Computed values

Q: What does hybrid DFT (HSE06) give for Pb₄S₅Zn in I4?
A: The ΔEf is -0.56 eV atom⁻¹.

Task: estimate the DFT-PBEsol result for F₆PbW in R3̄.
Answer: ΔEf -2.25 eV atom⁻¹

Q: What does hybrid DFT (HSE06) give for CrPd₂ in Fmmm?
A: The ΔEf is -0.29 eV atom⁻¹.

Q: What does DFT (r2SCAN) give for Hg₃MgS₅SeZn₂ in Cm?
A: The ΔEf is -0.69 eV atom⁻¹.

Task: estimate the MS1 result for Zn2Ge2PAs3 in C2.
Answer: ΔEf -0.18 eV atom⁻¹

Task: estimate the rVV10 result for SbSc₃Se₂Te₄ in R3m.
Answer: ΔEf -1.03 eV atom⁻¹

Q: What does DFT (r2SCAN) give for TaNbS2 in P-31m?
A: The ΔEf is -0.96 eV atom⁻¹.

Task: estimate the DFT (LDA) result for BaCdGaPd in R3m (remark: doubtful: it includes the strain energy of another functional's geometry).
Answer: ΔEf -0.46 eV atom⁻¹